Computed values

- intermetallic Fe3Ga2, (10-11) film, about 8 Å thick, with molybdenum in place of the outermost iron: DFT (PBEsol) average nearest-neighbor distance ⟨dNN⟩ 2.381 Å, thickness excluding van der Waals radii 7.682 Å, dNN between a substituted site and the rest of the film 2.258 Å
- Ni3B [P1], Fe substituting for Ni (next to 3 B and 10 Ni), 1 in 24: DFT (r2SCAN) density of states N(E) averaged over approximately EF ± 0.4 eV 0.779 states/eV per atom, spin polarisation of the electronic states near the Fermi level -11.97 %, net spin magnetisation per cell 4.422 μB, largest single-site spin moment (m_max) 2.908 μB